{"compound": "tetragonal RbLaZn2Sb2O", "space_group": "P4/nmm, tetragonal", "method": "r2SCAN+rVV10", "ρ_calc [g/cm³]": 5.96, "signed distance to the hull of all other phases (positive above) [meV/atom]": 55, "energy of cohesion [eV atom⁻¹]": 3.69, "D(EF) [per eV per atom]": 0.06}
{"compound": "tetragonal Zn23SnTe24", "space_group": "P-4m2, tetragonal", "method": "r2SCAN+rVV10", "ρ_calc [g/cm³]": 5.64, "signed distance to the hull of all other phases (positive above) [meV/atom]": 32, "energy of cohesion [eV atom⁻¹]": 2.60}
{"compound": "tetragonal La10Os7Ir3Si10", "space_group": "P-4m2, tetragonal", "method": "r2SCAN", "ρ_calc [g/cm³]": 9.16, "signed distance to the hull of all other phases (positive above) [meV/atom]": 13, "energy of cohesion [eV atom⁻¹]": 6.28, "D(EF) [per eV per atom]": 0.56}
{"compound": "cubic Cr3B7O13Br", "space_group": "F-43c, cubic", "method": "r2SCAN+U", "ρ_calc [g/cm³]": 3.86, "signed distance to the hull of all other phases (positive above) [meV/atom]": -55}
{"compound": "orthorhombic SnTe", "space_group": "Pnma, orthorhombic", "observed": "SnTe (Fm-3m): density 6.45 g/cm³ (298 K)", "method": "rev-vdW-DF2", "ρ_calc [g/cm³]": 6.36, "D(EF) [per eV per atom]": 0.01}
{"compound": "TlVO3", "space_group": "C2/c", "observed": "TlVO3 (Pbcm): density 6.09 g/cm³ (290 K)", "method": "r2SCAN", "ρ_calc [g/cm³]": 5.61, "energy of cohesion [eV atom⁻¹]": 5.15}
{"compound": "monoclinic Bi4NbO7Cl3", "space_group": "Cm, monoclinic", "method": "r2SCAN+D4", "ρ_calc [g/cm³]": 7.51, "signed distance to the hull of all other phases (positive above) [meV/atom]": 45}
{"compound": "rhombohedral KLa3Te4", "space_group": "R-3m, rhombohedral", "method": "r2SCAN", "ρ_calc [g/cm³]": 5.48, "signed distance to the hull of all other phases (positive above) [meV/atom]": 6, "energy of cohesion [eV atom⁻¹]": 4.51, "D(EF) [per eV per atom]": 0.47}